First-principles data

r2SCAN predicts that BaIr2GaB [I4mm] has an average Bader volume of Ba of 26.6 Å³, an average Bader volume of Ir of 21.5 Å³, an average Bader volume of Ga of 20.1 Å³ and an average Bader volume of B of 10.2 Å³.
r2SCAN predicts that ZnSnP4O12 [C2/c] has an average Bader volume of Zn of 10.9 Å³, an average Bader volume of Sn of 19.1 Å³, an average Bader volume of P of 2.9 Å³ and an average Bader volume of O of 15.7 Å³.
r2SCAN predicts that Sc3Ni2Al [P4/mmm] has an average Bader volume of Sc of 11.4 Å³, an average Bader volume of Ni of 21.1 Å³ and an average Bader volume of Al of 25.1 Å³.
r²SCAN+rVV10 predicts that Y4Bi3P [Cmmm] has an average Bader volume of Y of 16.8 Å³, an average Bader volume of Bi of 42.9 Å³ and an average Bader volume of P of 35.2 Å³.